## CuNi40IrTe32 (Pm)
r2SCAN meta-GGA results
magnetic moment: 0.0 μB/atom

## HgBe3Te4 (P-43m)
HSE06 hybrid DFT results
theoretical least direct gap: 1.72 eV

## cubic titanium trialuminide
r2SCAN meta-GGA results
mean energy of a set of vacancies: 0.69 eV

## MgNiGa (P4/nmm)
r2SCAN meta-GGA results
volume: 16 Å³/atom